DFT results

Q: What does DFT (r2SCAN) give for the RuAsSe(100) surface (space group P21/c) (11.2 Å film)?
A: The mean distance to the nearest neighbour is 2.406 Å, the distance between the film's outermost nuclei is 9.324 Å and the shortest distance between two atoms is 2.340 Å.

Task: estimate the DFT (r2SCAN) result for Sr3RhN3 (space group P63/m).
Answer: calculated band gap 0.00 eV

Q: What does DSH give for Hg incorporated on the In sublattice in delafossite AgInO2 (1 in 7) (remark: doubtful)?
A: The net spin moment of the cell is 0.500 μB and the largest spin moment on one atom is 0.057 μB.

Task: estimate the DFT (r2SCAN) result for the LaRhPF(100) surface (space group P4/nmm) (9.7 Å film).
Answer: surface energy 1.16 J/m²

Task: estimate the DFT (r2SCAN) result for the ordered Hg0.5Zn0.5Te(010) surface (space group Pna21) (8.9 Å film).
Answer: calculated smallest direct gap 1.707 eV

Q: What does DFT (r2SCAN) give for TiTaW2 (space group F-43m)?
A: The lattice constant a is 6.397 Å, the density is 15.14 g/cm³, the mean distance to the nearest neighbour is 2.770 Å and the shortest distance between two atoms is 2.770 Å.

Task: estimate the BEEF-vdW result for the BaCaC2O6(010) surface (space group P21/m) (5.2 Å film).
Answer: ionization potential 6.30 eV

Task: estimate the mTASK result for Cs2HfCl5I (space group I4mm) (remark: doubtful).
Answer: mean electron mass 2.46 electron masses

Q: What does TASK give for the Ti2Cr2CN3(11-20) surface (space group R-3m) (7.4 Å film)?
A: The net moment is 0.65 μB per atom.

Q: What does DFT (PBEsol) give for a (110) film of Mg3RhCu2 (about 9 Å thick, with Zn for the outermost Mg)?
A: The work function is 4.56 eV.

Q: What does DFT (LDA) give for the (11-20) surface of Ga3AlP2Sb2 (space group R3m) (10.2 Å film) (remark: doubtful: it includes the strain energy of another functional's geometry)?
A: The surface energy is 0.65 J/m².

Q: What does DFT (r2SCAN) give for In incorporated on the Hg sublattice in AgHg2AlSe4 (space group I-42m) (1 in 8)?
A: The lattice constant a is 6.119 Å, the lattice constant c is 11.65 Å, the mean distance from the doped site to its 4 nearest neighbours is 2.647 Å and the change in volume per atom is 0.966 %.

Q: What does PBEsol+DMFT give for the (100) surface of Hf2CrSi2 (space group P4/mbm) (9.6 Å film)?
A: The largest lasting moment of a d shell in the paramagnet is 2.855 μB and the largest instantaneous moment of a d shell is 3.286 μB.

Task: estimate the MACE-MPA-0 (machine-learned potential) result for neutral Se on the Ti site (site 1 of 2) in Ti4SnC2Se (space group P-6m2) (32-atom cell, from the pure elements).
Answer: defect formation energy 5.08 eV

Task: estimate the M08-SO result for In6P5As (space group Pm).
Answer: calculated widest gap near the Fermi level 2.583 eV and calculated gap between filled and empty levels 2.583 eV

Q: What does DFT (PBEsol) give for MnNi6Ga (space group P4/mmm)?
A: The net moment is 0.60 μB per atom.